Simulation summary

1. LaAc3Fe4O12 (P42/nmc): HSE06 hybrid DFT E_form -2.7 eV atom⁻¹
2. Cs4Co2Fe2O9 (P-3): r2SCAN+rVV10 cell volume per atom 21 Å³ per atom
3. monoclinic Ca3MgN (No. 11): r2SCAN meta-GGA net spin moment 0.0 μ_B/atom
4. 2H-CuAlO2 (P63/mmc): r2SCAN meta-GGA D_calc 5.14 g/cm3, signed distance to the hull of all other phases (positive above) -30 meV atom⁻¹, cohesive energy per atom 5.58 eV atom⁻¹; vs measured: CuAlO2 (rhombohedral, R-3m): density = 5.104 g/cm³ (X-ray)
5. trigonal Ba2TaIrSe6 (No. 164): DFT (PBEsol) net spin moment 0.0 μ_B/atom
6. trigonal Cd2Os(CN)6 (cadmium hexacyanoosmate(II)) (No. 162): r2SCAN meta-GGA computed band-gap energy 3.0 eV
7. triclinic Lu3TaO4N2 (No. 1): HSE06 hybrid DFT net spin moment 0.0 μ_B/atom
8. KAgNiF5 (Pmmm): r2SCAN+U maximum local magnetic moment 0.91 μ_B, μ_0M_s 0.00 T, ferromagnetic stabilization energy relative to the lowest competing magnetic order -83 meV per magnetic atom
9. Mg2AlSi2N5 (P1): HSE06 hybrid DFT computed band-gap energy 5.4 eV
10. orthorhombic SiO2 (silica) (No. 40): DFT (PBE) D_calc 2.12 g/cm3, signed distance to the hull of all other phases (positive above) 2 meV atom⁻¹, cohesive energy per atom 6.39 eV atom⁻¹; vs measured: SiO2 (amorphous, fused quartz fiber): density = 2.2 g/cm³; SiO2 (phase not stated): cohesive energy = 445.8 kcal/mol (atomization enthalpy of polymeric solid)
11. tetragonal Gd2O2Te (gadolinium oxytelluride) (No. 139): r2SCAN meta-GGA maximum local magnetic moment 6.85 μ_B, μ_0M_s 0.00 T, ferromagnetic stabilization energy relative to the lowest competing magnetic order -5 meV per magnetic atom
12. hexagonal Ca3Be3AsP3 (No. 186): r2SCAN meta-GGA net spin moment 0.1 μ_B/atom